Computed values

compound & space group & system & method & remark & result \\
\hline
tetragonal zirconium silicon telluride (ZrSiTe) & P4/nmm, No. 129 & uniaxial strain ε = -1% along [110] & PET-OMAD-S+D3(BJ) (machine-learned potential) & without LO-TO splitting & top optical phonon 338 cm-1 \\
NbPtSe2Te2 & P2/m & at 0.5 GPa & PBE+D3(BJ) & - & lattice constant a 5.735 Å; lattice constant b 3.677 Å; lattice constant c 6.736 Å; density 8.204 g/cm³; mean distance to the nearest neighbour 2.631 Å; shortest distance from Te to its first shell of neighbours 2.691 Å \\
trigonal CdHgSTe & P3m1, No. 156 & (0001) plane strained biaxially by -0.8% & PBE & - & energy relative to the unstrained cell 0.874 meV/atom; mean in-plane stress, positive in tension -0.555 GPa \\
orthorhombic Ge2N2O & Cmc2_1, No. 36 & uniaxial strain ε = +2.4% along [001] & PBEsol & - & calculated band gap 2.4 eV \\